{"formula": "Mo1 S8", "sg": "P-1, No. 2", "xc": "r²SCAN+D4", "mean surface energy of the equilibrium shape [J/m²]": 0.28, "share of the equilibrium shape on its main form of face [%]": 71, "flatness of the equilibrium shape": 4.64, "elongation of the equilibrium shape": 1.04, "formation energy of a 5 nm particle [eV per atom]": -0.220}
{"formula": "MgNb2CO2", "sg": "P-3m1", "xc": "r²SCAN", "mean surface energy of the equilibrium shape [J/m²]": 1.36, "flatness of the equilibrium shape": 1.07, "elongation of the equilibrium shape": 1, "sphericity of the equilibrium shape": 0.88, "formation energy of a 5 nm particle [eV per atom]": -1.714}